We ran a dielectric-dependent hybrid+SOC on the junction between La₀.₅Bi₀.₅LuO₃ and strontium zirconate, coherently strained to (001)-oriented SrZrO₃ (remark: this method failed a lab check: barrier for electrons) and found that its conduction band offset of SrZrO₃ with respect to La₀.₅Bi₀.₅LuO₃ is 0.764 eV.
We ran r2SCAN+rVV10 on P-62m TaN(10-11) on P21/c Pd7Se2(10-1) and found that its work of separation is 3.00 J m⁻², its minimum atom–atom distance between film and substrate is 2.07 angstrom and its contact potential across the interface is -0.98 eV.
When a monoclinic lutetium tantalate (010)/trigonal lanthanum oxide (0001) junction is calculated with r2SCAN+rVV10, the work of separation is 1.26 J m⁻², the minimum atom–atom distance between film and substrate is 2.15 angstrom and the interface dipole is 1.03 eV.
We ran DFT (r2SCAN) on zirconia covered by crystalline W₃Zr (remark: a learned potential made the glass) and found that its separated-electrode WF is 3.940 eV and its W_sep (unrelaxed) is 3.268 J m⁻².
We ran r2SCAN+rVV10 on a monoclinic HZO(001) [ferroelectric hafnia (100)]/monoclinic bismuth vanadate (010) junction and found that its work of separation is 2.32 J m⁻², its minimum atom–atom distance between film and substrate is 2.22 angstrom and its interface dipole is -0.10 eV.
When Ti₀.₇Nb₀.₃O₂.₁₅ on a gallium arsenide substrate is calculated with dielectric-dependent PBE0 (remark: a learned potential made the glass; this method failed its lab check), the calculated band gap of the dielectric is 5.046 eV.
When a hexagonal zinc oxide (0001)A/cubic boron arsenide (111)B junction is calculated with r2SCAN+rVV10, the work of separation is 3.50 J m⁻², the minimum atom–atom distance between film and substrate is 1.40 angstrom and the interface dipole is -1.07 eV.
When Co(0001) on SiO2(001) (α-cristobalite structure) is calculated with r2SCAN+rVV10 with HSE06 band edges, the Ec − EF at the interface is 3.42 eV.
When an α2-Ti₃Al(10-10)/hexagonal magnesium telluride (10-10) junction is calculated with r2SCAN+rVV10 (remark: this method failed a lab check: work of separation), the work of separation is 1.46 J m⁻².
We ran r2SCAN+rVV10 with HSE06 band edges on the fcc cobalt(111)/rhombohedral molybdenum disulfide (0001) interface (remark: this method failed a lab check: a barrier's change between two metals on one substrate) and found that its Ec − EF at the interface is 0.63 eV and its EF − Ev at the interface is 0.78 eV. Experimentally, Co on MoS2 has a Schottky barrier for electrons of 38 meV, or 0.038 eV (monolayer, flatband barrier, direct contact without hBN).
We ran r2SCAN with HSE06 band edges on YPt3 on BeTe(001) (remark: this method failed its lab check) and found that its Ec − EF at the interface is 1.58 eV and its EF − Ev at the interface is 0.82 eV.
When an orthorhombic cobalt monoboride (001)/tetragonal Cu₂HgSiTe₄(001) junction is calculated with r2SCAN+rVV10 (remark: this method failed a lab check: work of separation), the work of separation is 1.41 J m⁻².